Relaxed structures from a DFT study of a Si vacancy near the interface of Al2O3 on 4H-SiC(0001)

They can include metastable forms and reference structures, such as a clean host or a free molecule. Learned potentials proposed many of the starting structures, and made any amorphous part.

A periodic cell (Al100C150H8O162Si149, charge -1, net moment 1 μB), relaxed in HSE06:
569
Lattice="10.6706 11.0892 0 -11.5242 11.0892 0 0.2194 0.2714 24.2736" pbc="T T T"
C -3.36 11.881 0.126
C 7.74 11.882 0.125
C -0.782 3.082 0.235
C -3.794 3.743 0.217
C -4.624 6.652 0.228
C 0.427 8.208 0.207
C -5.526 9.621 0.187
C 5.575 9.624 0.189
C -1.208 14.169 0.228
C -4.223 14.832 0.214
C -7.254 15.523 0.179
C 3.846 15.525 0.182
C -5.051 17.742 0.227
C -0.002 19.296 0.2
C 0.046 0.089 0.284
C -7.677 7.515 0.285
C 3.421 7.517 0.292
C -2.432 8.909 0.262
C -8.521 10.477 0.272
C 2.58 10.479 0.273
C -0.38 11.178 0.29
C -6.363 12.606 0.319
C 4.738 12.607 0.323
C -2.86 19.997 0.261
C 2.203 2.334 0.37
C 1.281 5.237 0.378
C -1.646 5.977 0.432
C 1.779 13.425 0.372
C 0.855 16.323 0.366
C -2.073 17.066 0.428
Si -2.501 2.518 0.798
Si -6.369 6.19 0.775
Si 4.728 6.189 0.774
Si -4.216 8.398 0.797
Si 6.883 8.398 0.799
Si -5.053 11.351 0.805
Si 6.048 11.352 0.809
Si -2.928 13.608 0.793
Si -5.928 14.358 0.849
Si 0.448 1.838 0.887
Si -3.376 5.446 0.907
Si 1.693 7.017 0.875
Si -7.19 9.21 0.91
Si 3.911 9.211 0.913
Si -10.235 9.897 0.881
Si 0.866 9.899 0.884
Si -2.106 10.679 0.857
Si 8.991 10.678 0.858
Si 0.024 12.929 0.885
Si 5.172 14.359 0.852
Si -3.803 16.536 0.903
Si 1.265 18.104 0.866
Si 2.625 4.053 1.003
Si -1.192 7.699 0.991
Si -8.047 12.16 0.986
Si 3.055 12.162 0.988
Si 2.2 15.144 1.004
Si -1.619 18.789 0.99
Si -0.4 4.741 1.065
Si -0.826 15.83 1.056
C -2.506 2.527 2.729
C -6.37 6.231 2.711
C 4.728 6.231 2.708
C -4.2 8.443 2.714
C 6.899 8.444 2.717
C -5.064 11.392 2.721
C 6.036 11.392 2.728
C -2.93 13.617 2.721
C 0.483 1.809 2.781
C 2.609 4.03 2.849
C -3.373 5.475 2.791
C 1.742 6.974 2.778
C -1.221 7.71 2.842
C -7.218 9.213 2.781
C 3.884 9.214 2.784
C -10.193 9.931 2.773
C 0.911 9.931 2.774
C -2.079 10.674 2.752
C 9.016 10.674 2.756
C -8.061 12.153 2.828
C 3.04 12.155 2.831
C 0.061 12.9 2.777
C -5.93 14.365 2.75
C 5.169 14.366 2.756
C 2.185 15.122 2.85
C -3.799 16.567 2.786
C 1.315 18.063 2.773
C -1.649 18.802 2.844
C -0.388 4.747 2.893
C -0.81 15.838 2.884
Si -1.237 1.309 3.397
Si -2.11 4.241 3.438
Si -5.087 5.005 3.393
Si 3.039 5.766 3.416
Si -2.942 7.209 3.404
Si -5.922 7.956 3.359
Si 5.179 7.955 3.36
Si -8.922 8.699 3.412
Si 2.182 8.698 3.414
Si -0.801 9.446 3.412
Si -3.787 10.17 3.369
Si 7.31 10.169 3.379
Si -6.761 10.919 3.413
Si 4.339 10.919 3.417
Si -9.777 11.652 3.42
Si 1.324 11.654 3.418
Si -1.659 12.4 3.388
Si -4.638 13.125 3.358
Si 6.458 13.125 3.369
Si -7.62 13.884 3.437
Si 3.48 13.887 3.439
Si -2.533 15.333 3.427
Si -5.513 16.093 3.387
Si 2.612 16.858 3.418
Si -3.37 18.3 3.407
Si -1.231 20.538 3.422
Si 0.903 3.516 3.465
Si 0.055 6.485 3.465
Si 0.478 14.608 3.462
Si -0.372 17.576 3.462
C -1.235 1.316 5.295
C 0.906 3.521 5.338
C -2.098 4.26 5.323
C -5.084 5.014 5.292
C 3.04 5.756 5.304
C 0.055 6.484 5.338
C -2.94 7.221 5.291
C -5.928 7.966 5.268
C 5.174 7.963 5.266
C -8.919 8.701 5.302
C 2.187 8.699 5.304
C -0.796 9.448 5.294
C -3.788 10.179 5.264
C 7.307 10.178 5.278
C -6.774 10.923 5.295
C 4.325 10.921 5.301
C -9.772 11.655 5.306
C 1.331 11.658 5.304
C -1.654 12.405 5.283
C -4.643 13.137 5.26
C 6.45 13.136 5.277
C -7.627 13.879 5.317
C 3.472 13.883 5.321
C 0.483 14.613 5.335
C -2.518 15.354 5.306
C -5.507 16.102 5.28
C 2.612 16.848 5.311
C -0.373 17.577 5.335
C -3.369 18.315 5.297
C -1.228 20.543 5.31
Si 0.473 1.794 5.94
Si 2.617 4.029 5.939
Si -0.382 4.756 5.948
Si -3.375 5.504 5.928
Si 4.747 6.245 5.92
Si -6.354 6.252 5.928
Si 1.762 6.978 5.947
Si -1.233 7.724 5.924
Si -4.218 8.458 5.895
Si 6.875 8.458 5.914
Si -7.213 9.199 5.918
Si 3.898 9.193 5.921
Si -10.191 9.934 5.944
Si 0.909 9.931 5.928
Si -2.081 10.676 5.899
Si 9.009 10.681 5.924
Si -5.064 11.416 5.897
Si 6.031 11.411 5.914
Si -8.062 12.148 5.929
Si 3.041 12.153 5.926
Si 0.051 12.887 5.934
Si -2.944 13.634 5.908
Si 8.147 13.628 5.932
Si -5.912 14.377 5.913
Si 5.182 14.378 5.925
Si 2.19 15.12 5.942
Si -0.807 15.849 5.943
Si -3.799 16.591 5.92
Si -1.662 18.815 5.931
Si 1.331 18.071 5.952
C 0.476 1.796 7.816
C 2.616 4.033 7.816
C -0.384 4.762 7.827
C -3.37 5.522 7.814
C 4.747 6.249 7.803
C 1.759 6.974 7.829
C -1.233 7.732 7.801
C -4.217 8.469 7.769
C 6.871 8.465 7.797
C -7.222 9.21 7.804
C 3.893 9.2 7.812
C 0.914 9.927 7.808
C -2.076 10.678 7.772
C 9.008 10.686 7.808
C -5.067 11.424 7.785
C 6.023 11.415 7.797
C -8.065 12.152 7.805
C 3.042 12.158 7.806
C 0.059 12.889 7.814
C -2.943 13.645 7.78
C 8.141 13.638 7.819
C -5.905 14.386 7.79
C 5.185 14.39 7.813
C 2.191 15.121 7.826
C -0.804 15.853 7.821
C -3.789 16.601 7.798
C 4.316 17.349 7.818
C 1.329 18.067 7.834
C -1.661 18.821 7.805
C 0.485 21.018 7.832
Si 2.191 2.307 8.443
Si -0.813 3.026 8.435
Si 4.333 4.518 8.437
Si -1.661 6.015 8.446
Si 6.456 6.737 8.442
Si -4.647 6.764 8.443
Si 0.474 8.204 8.447
Si -2.52 8.966 8.418
Si 8.574 8.958 8.438
Si -5.501 9.701 8.392
Si 2.614 10.436 8.447
Si -0.368 11.156 8.427
Si -3.358 11.916 8.392
Si 7.717 11.907 8.442
Si -6.348 12.656 8.411
Si 4.753 12.658 8.423
Si 1.77 13.392 8.444
Si -1.238 14.12 8.427
Si -4.205 14.887 8.45
Si 3.901 15.619 8.447
Si -2.088 17.1 8.443
Si -3.786 3.812 8.467
Si 1.326 5.248 8.466
Si 3.467 7.475 8.453
Si 5.6 9.692 8.453
Si -8.488 10.448 8.494
Si 0.9 16.341 8.469
Si 3.031 18.581 8.464
Si 0.042 19.294 8.464
Si -0.798 22.244 8.451
C -5.549 9.542 10.215
C -3.176 11.968 10.214
C -6.473 12.793 10.233
C 2.178 2.331 10.318
C -0.83 3.015 10.308
C 4.335 4.524 10.322
C -1.655 6.038 10.32
C 6.458 6.741 10.313
C -4.652 6.787 10.335
C 3.454 7.479 10.347
C 0.476 8.195 10.338
C -2.518 8.974 10.309
C 8.565 8.967 10.312
C 2.617 10.45 10.348
C -0.342 11.138 10.31
C 7.698 11.909 10.336
C 4.755 12.676 10.294
C 1.784 13.398 10.349
C -1.232 14.115 10.299
C 3.905 15.621 10.345
C -2.076 17.115 10.311
C -0.794 22.227 10.338
C -3.776 3.85 10.393
C 1.309 5.241 10.373
C 5.591 9.698 10.355
C -8.498 10.468 10.436
C -4.182 14.915 10.364
C 0.899 16.321 10.378
C 3.008 18.583 10.361
C 0.04 19.274 10.355
Si 0.484 1.796 10.891
Si 2.629 4.041 10.946
Si -0.435 4.747 10.946
Si 4.765 6.251 10.934
Si -4.218 8.52 10.947
Si -2.07 10.685 10.912
Si 9 10.68 10.914
Si 3.067 12.177 10.947
Si 0.056 12.882 10.887
Si -2.945 13.634 10.917
Si 8.137 13.63 10.904
Si -5.873 14.391 10.937
Si 5.196 14.391 10.93
Si 4.318 17.368 10.944
Si -3.344 5.628 11.025
Si 1.748 6.955 10.963
Si -1.242 7.753 10.953
Si 6.865 8.451 10.986
Si -7.196 9.234 10.98
Si 3.889 9.2 10.95
Si 0.921 9.903 10.952
Si 5.989 11.424 10.97
Si -8.051 12.234 11.041
Si 2.201 15.119 10.95
Si -0.848 15.842 10.951
Si -3.757 16.666 11.021
Si 1.314 18.041 10.978
Si -1.688 18.83 10.959
Si 0.469 20.975 11.013
H 0.515 1.762 12.364
H 4.75 6.237 12.421
H 0.09 12.834 12.359
H 4.312 17.334 12.434
O -0.649 4.657 12.522
O -1.982 10.732 12.543
O 9.067 10.723 12.546
O -1.006 15.75 12.528
O 2.794 4.14 12.608
O -3.286 5.977 12.617
O 1.809 6.929 12.619
O -1.397 7.95 12.606
O 6.869 8.331 12.583
O -4.273 8.648 12.63
O -6.933 9.265 12.579
O 3.802 9.312 12.594
O 0.899 9.688 12.595
O 5.794 11.517 12.614
O 3.214 12.253 12.624
O -8.037 12.591 12.607
O -2.983 13.521 12.57
O 8.045 13.544 12.568
O -5.851 14.342 12.581
O 5.193 14.28 12.6
O 2.366 15.094 12.635
O -3.617 16.866 12.634
O 1.381 17.954 12.637
O -1.836 18.971 12.608
O 0.393 20.683 12.651
O -5.029 11.648 12.792
Al -5.482 10.065 13.208
Al 4.282 10.859 13.48
Al -7.407 14.015 13.508
Al -3.486 18.501 13.538
Al -3.02 7.526 13.555
Al 3.615 13.957 13.551
Al -1.675 3.919 13.721
Al 1.987 8.474 13.677
Al -0.922 9.45 13.686
Al -4.645 13.204 13.659
Al 6.498 13.376 13.706
Al -2.142 15.06 13.688
Al -1.396 20.419 13.728
Al 9.19 12.02 13.8
Al -1.927 12.111 13.78
Al 1.364 19.397 13.822
Al 2.577 5.394 13.942
Al 2.132 16.409 13.979
O -1.105 13.652 14.141
O -0.691 2.493 14.164
O 10.518 10.992 14.434
O -0.574 11.096 14.415
O -3.34 3.744 14.552
O -2.43 8.954 14.622
O -8.548 9.801 14.604
O 2.722 10.101 14.599
O 7.568 12.079 14.615
O 4.709 12.955 14.615
O -3.75 14.779 14.563
O -2.92 19.995 14.615
O 3.94 4.402 14.726
O 2.868 7.062 14.719
O -6.323 13.148 14.688
O 3.523 15.407 14.747
O 0.46 8.733 14.768
Al -9.936 10.969 14.848
O -3.417 12.084 14.761
O 2.38 18.036 14.77
O -0.147 19.548 14.831
Al 1.12 11.016 14.891
O 1.648 12.717 14.936
O 1.285 4.484 14.969
O -9.481 12.656 15.027
O 0.858 15.567 15.004
Al 0.765 2.725 15.123
O -1.299 5.104 15.07
O -5.675 10.109 15.052
O 5.168 10.422 15.126
Al 0.316 13.826 15.113
O -1.731 16.223 15.073
O -3.411 6.824 15.228
O -3.876 17.851 15.238
Al -3.096 5.12 15.689
Al -3.553 16.146 15.681
Al -4.368 11.142 15.838
Al 6.701 11.136 15.779
Al -7.243 9.502 15.856
Al 0.165 5.426 15.985
Al 3.831 9.569 16.047
Al -0.282 16.519 16.002
Al -2.93 8.386 16.244
Al 4.316 12.42 16.244
Al -6.828 12.488 16.186
Al -3.387 19.411 16.221
Al -7.071 15.433 16.399
Al 4.024 15.428 16.436
Al 2.843 7.12 16.479
Al 2.439 18.176 16.526
O 0.973 6.848 16.612
Al 0.385 8.581 16.597
O -10.495 10.542 16.601
O 0.596 10.624 16.629
O -0.125 2.333 16.679
O -0.563 13.407 16.663
O 5.808 15.42 16.749
O 0.582 17.866 16.748
Al -0.051 19.604 16.668
O -6.539 7.9 16.763
O 4.532 7.972 16.819
O 2.311 8.837 16.842
O -7.568 11.015 16.816
O -5.301 15.414 16.762
O -8.757 8.776 16.889
O 7.368 9.976 16.913
O -5.179 12.388 16.911
O 5.979 12.434 16.881
O -3.674 9.993 16.972
O 3.491 11.064 17.023
O 3.634 13.81 17.147
O -1.372 8.435 17.153
O -7.497 13.837 17.154
O -1.843 19.465 17.17
O -2.207 5.045 17.317
O 3.255 5.499 17.267
O -2.667 16.081 17.322
O 2.847 16.551 17.293
Al 0.281 0.836 17.52
O 0.357 4.663 17.641
Al -0.179 11.97 17.584
O -3.793 7.423 17.709
Al -9.068 10.392 17.737
Al -4.69 13.971 17.664
Al 6.43 13.999 17.682
Al -1.516 14.591 17.748
O -0.111 15.713 17.653
O -4.247 18.49 17.719
Al -1.052 3.53 17.765
Al 1.941 10.394 17.854
O -3.012 13.628 18.081
O 8.107 13.677 18.069
Al -5.469 7.738 18.164
Al 5.622 7.746 18.202
O -9.619 12.113 18.294
Al 1.886 5.137 18.416
Al -2.45 6.451 18.36
O 1.435 12.134 18.384
Al 1.414 16.251 18.391
Al -2.904 17.498 18.35
O 9.69 11.215 18.545
O 0.59 9.034 18.638
O -1.405 11.169 18.59
Al -8.257 13.181 18.596
Al 2.841 13.178 18.59
O 0.126 20.056 18.632
Al -3.989 10.261 18.722
Al 7.131 10.277 18.689
O -5.562 9.423 18.889
O 5.554 9.443 18.902
Al -1.194 9.06 18.981
Al -1.634 20.065 18.977
O 2.354 3.518 19.221
O 1.927 14.616 19.198
O -0.504 2.647 19.294
O 2.723 9.941 19.341
O -8.393 9.957 19.286
O -0.92 13.67 19.259
O -1.279 7.222 19.422
Al -2.379 12.498 19.41
Al 8.737 12.523 19.388
O -5.368 14.5 19.352
O 5.748 14.524 19.356
O -1.73 18.257 19.422
O -5.734 6.43 19.5
O 5.346 6.424 19.514
O 6.951 11.871 19.546
O -6.934 12.227 19.47
O 4.173 12.252 19.491
O -2.9 9.275 19.644
O 8.206 9.28 19.625
O -4.167 11.852 19.582
O 1.697 6.402 19.684
Al -6.795 10.415 19.672
Al 4.321 10.444 19.673
O 1.273 17.494 19.688
O -2.962 5.497 19.772
Al 1.783 8.395 19.849
O -3.415 16.557 19.775
Al 1.362 19.491 19.813
Al -4.618 5.092 19.94
Al -5.07 16.157 19.936
Al 0.982 2.842 20.147
Al 0.563 13.919 20.118
Al -5.606 13.091 20.442
Al 5.492 13.123 20.455
O -7.719 8.115 20.612
O 3.359 8.084 20.646
Al -1.667 6.282 20.927
Al -2.113 17.345 20.93
Al -6.667 6.87 21.032
O -0.885 9.672 20.992
O -10.013 12.439 21.029
O -1.314 20.743 20.995
Al 4.431 6.859 21.057
O 1.084 12.451 21.05
O 0.683 4.178 21.226
O -1.92 12.208 21.215
O 9.183 12.201 21.2
O 0.243 15.257 21.203
Al 1.512 5.805 21.435
Al -2.583 9.171 21.433
Al 8.51 9.168 21.426
O -6.595 10.301 21.436
O 4.508 10.297 21.438
Al 1.074 16.887 21.422
O 1.372 9.098 21.527
Al -0.372 11.336 21.503
Al 10.724 11.323 21.493
O 0.948 20.17 21.509
O 3.423 5.449 21.613
O -7.113 13.618 21.601
O 3.993 13.638 21.61
O 2.999 16.553 21.608
O -0.069 6.842 21.733
O -2.813 7.382 21.732
O -0.512 17.916 21.733
O -3.248 18.466 21.721
O -4.652 5.127 21.78
O -5.374 7.85 21.849
O -4.33 13.407 21.794
O 6.779 13.413 21.791
O -5.097 16.21 21.783
O 5.722 7.851 21.855
O -1.851 4.691 22.026
Al -8.076 9.315 22.047
Al 3.028 9.32 22.05
O -3.844 10.333 21.987
O 7.254 10.337 21.976
O -2.287 15.766 22.024
Al -8.552 12.521 22.129
Al 2.551 12.531 22.134
Al -3.281 12.009 22.387
Al 7.827 12.01 22.38
Al -3.438 3.944 22.522
Al -0.011 8.532 22.523
Al -5.363 9.566 22.498
Al 5.739 9.569 22.5
Al -3.878 15.026 22.52
Al -0.444 19.61 22.507
Al -4.218 6.765 22.573
Al -7.576 15.134 22.622
Al 3.52 15.152 22.623
Al -4.647 17.851 22.573
Al -0.689 15.307 22.745
Al -0.261 4.229 22.758
O -8.34 10.957 23.044
O 2.768 10.966 23.047
O -1.745 9.145 23.142
O -11.134 11.456 23.144
O -2.18 20.228 23.14
O 2.608 2.808 23.188
O 1.224 5.275 23.241
O -7.551 8.07 23.151
O 3.544 8.071 23.159
O -0.031 11.445 23.152
O 2.187 13.906 23.192
O 0.8 16.351 23.228
H -6.171 12.872 23.499
H 4.932 12.875 23.504
H -1.375 6.296 23.618
H -1.799 17.389 23.614
